First-principles data

[DFT (PBEsol)] WRh2Cu, (100) film, about 8 Å thick ({110} on the underlying tetragonal axes): calculated band gap = 0.0 eV
[DFT (PBEsol)] CsReF8 (P4/nmm): calculated gap between filled and empty levels = 1.924 eV
[HSE06 hybrid DFT] Nb2AsP (Pc), Ti substituting for Nb (next to 1 As and 5 P), 1 in 16 (remark: doubtful): calculated gap between filled and empty levels = 0.000 eV
[PET-MAD-S 1.6 (machine-learned potential)] Ga2InAs2Sb(100) surface (Imm2, No. 44), 8.4 Å thick: surface energy = 0.5 J/m2
[r2SCAN meta-GGA] Sn3AsTe2 (C2/m), (001) surface, 19.7 Å film: mean distance to the nearest neighbour = 2.967 Å, distance between the film's outermost nuclei = 17.91 Å, shortest distance between two atoms = 2.790 Å
[DFT (PBEsol)] BiZnPd5 (P4/mmm, No. 123), P dopant on a Bi site (PBi), 1-in-4 replacement: density of states within about 0.4 eV of the Fermi level = 0.536 states/eV per atom
[r2SCAN meta-GGA] Sn8CuY4 (Pmm2, No. 25), Lu dopant on an Y site (LuY) (site 2 of 4), 1-in-8 replacement (remark: doubtful): density of states within about 0.4 eV of the Fermi level = 0.342 states/eV per atom
[HSE06 hybrid DFT] β-NiB4O7, Ge dopant on a B site (GeB) (site 2 of 2), Ge doping level: 12.5% (remark: doubtful): calculated widest gap near the Fermi level = 1.168 eV